Computed values

PET-OMat-S (machine-learned potential) run on CoNi₂Si₆(100) surface (space group I4/mmm, tetragonal), thickness t = 3.8 Å finished: surface energy = 1.4 J/m2
r²SCAN run on PbSnSe₂(100) surface (space group P4/nmm, tetragonal), thickness t = 8.7 Å (remark: doubtful: it includes the strain energy of another functional's geometry) finished: surface energy = 0.2 J/m2
SevenNet-0 (machine-learned potential) run on TaTiO₄(010) surface (space group Cmmm, orthorhombic), thickness t = 6.8 Å finished: surface energy = 0.5 J/m2
PET-OMat-S (machine-learned potential) run on AuCu₃(112̄0) surface (space group R3̄m, rhombohedral), thickness t = 4.0 Å finished: surface energy = 1.3 J/m2
optB88-vdW run on NaYS2 (space group R-3m), (11-20) surface, 6.0 Å film (remark: doubtful: it includes the strain energy of another functional's geometry) finished: surface energy = 1.1 J/m2
PBEsol run on Ti2Mo5 (space group C2/m), (100) surface, 9.8 Å film finished: surface energy = 2.8 J/m2
PBEsol run on Cd₂PCl(112̄0) surface (space group R3m, rhombohedral), thickness t = 6.5 Å finished: surface energy = 0.3 J/m2
MACE-MPA-0 (machine-learned potential) run on FeCoNi (space group Imm2), (010) surface, 7.0 Å film finished: surface energy = 2.5 J/m2
PET-OMat-S (machine-learned potential) run on PbCdSSe(101̄0) surface (space group P6₃mc, hexagonal), thickness t = 7.1 Å finished: surface energy = 0.1 J/m2
PET-OMAD-S (machine-learned potential) run on LiZnP (space group F-43m), (110) surface, 18.3 Å film finished: surface energy = 0.7 J/m2
WC run on L12 TiZn3 (space group Pm-3m), (111) surface, 4.5 Å film (remark: doubtful: it includes the strain energy of another functional's geometry) finished: surface energy = 1.4 J/m2
PBE run on PdNiGeSi (space group Pmn21), (100) surface, 6.8 Å film (remark: doubtful: it includes the strain energy of another functional's geometry) finished: surface energy = 1.4 J/m2
SevenNet-0+D3(BJ) (machine-learned potential) run on Sc3In2AlN6 (space group C2/m), (100) surface, 20.3 Å film finished: surface energy = 1.0 J/m2
PBEsol run on PtPdGe₂(010) surface (space group Pmn2₁, orthorhombic), thickness t = 17.2 Å finished: surface energy = 1.6 J/m2
r²SCAN run on Ga5As4Sb (space group Cm), (010) surface, 6.2 Å film (remark: doubtful: it includes the strain energy of another functional's geometry) finished: surface energy = 0.7 J/m2
PW91 run on CdZnO2 (space group R3m), (11-20) surface, 6.9 Å film (remark: doubtful: it includes the strain energy of another functional's geometry) finished: surface energy = 0.6 J/m2
SCAN run on Al₂GaAs₃(112̄0) surface (space group P3m1, trigonal), thickness t = 4.0 Å (remark: doubtful: it includes the strain energy of another functional's geometry) finished: surface energy = 0.7 J/m2
PBEsol run on MgLu2Ga (space group Fm-3m), (110) surface, 5.0 Å film finished: surface energy = 1.2 J/m2
PET-OMat-S (machine-learned potential) run on WMo₃(0001) surface (space group R3̄m, rhombohedral), thickness t = 5.5 Å finished: surface energy = 3.0 J/m2
vdW-DF-cx run on Ni₂B(101) surface (space group I4/mcm, tetragonal), thickness t = 8.0 Å (remark: doubtful: it includes the strain energy of another functional's geometry) finished: surface energy = 2.8 J/m2
MACE-MPA-0+D3(BJ) (machine-learned potential) run on Ge₂N₂O(010) surface (space group Cmc2₁, orthorhombic), thickness t = 11.6 Å finished: surface energy = 1.7 J/m2
SevenNet-l3i5 (machine-learned potential) run on HfTiO₄(010) surface (space group P2₁/m, monoclinic), thickness t = 7.3 Å finished: surface energy = 0.6 J/m2
r²SCAN+rVV10 run on WC-type MoP(112̄0) surface, thickness t = 4.8 Å (remark: doubtful: it includes the strain energy of another functional's geometry) finished: surface energy = 2.6 J/m2
PBEsol run on Pd(001) surface, thickness t = 17.7 Å (remark: doubtful: it includes the strain energy of another functional's geometry) finished: surface energy = 2.0 J/m2; vs observed: Pd (fcc, Fm-3m): mean surface energy = 2.1 J/m²